| compound | space group | system | theory | remark | surface energy σ [J/m²] |
|---|---|---|---|---|---|
| (10-17)-oriented HfTiN2 surface | R-3m | - | r²SCAN+rVV10 | - | 2.45 |
| (1 0 1)-oriented Sc7Al8TaF48 surface | P-1 | - | r2SCAN | - | 0.99 |
| (1 1 -1)-oriented Cs2PbTe3 surface | C2/m | - | r²SCAN+rVV10 | perhaps lowered by a distortion | 0.20 |
| (1 0 1)-oriented orthorhombic YF3 surface | Pnma | - | r2SCAN | - | 0.65 |
| (3 1 0)-oriented Ho5Tl3 surface | I4/mcm | - | r2SCAN | - | 1.12 |
| (0 0 1)-oriented LaIn15Sb16 surface | Cm | - | r²SCAN+rVV10 | - | 0.47 |
| (1 0 1)-oriented Ag2BiCuSe4 surface | I-42m | - | r²SCAN+rVV10 | - | 0.39 |
| (10-10)-oriented Ca2IrO4 surface | P-62m | - | r2SCAN | - | 1.03 |
| NiRhSb6 | C2/m | (10-1) surface, no spin | r²SCAN+rVV10 | - | 0.83 |
| Ca2Ga3 | Fdd2 | (100) surface | r2SCAN | - | 0.85 |
| (0 1 1)-oriented CaPdCu surface | Imma | - | r2SCAN | - | 1.08 |
| (0 0 1)-oriented SiAsS surface | Pnna | - | r²SCAN+rVV10 | - | 0.14 |
| (1 3 0)-oriented Y4SiC2 surface | Cmcm | - | r²SCAN+rVV10 | - | 1.19 |
| Ga3BN4 | Cm | (10-1) surface | r²SCAN+rVV10 | - | 1.87 |
| (21-31)-oriented Ti5Si3C surface | P6_3/mcm | - | PBEsol | - | 2.60 |
| (0 2 1)-oriented La2Ni9Al surface | Cmmm | - | r2SCAN | - | 1.78 |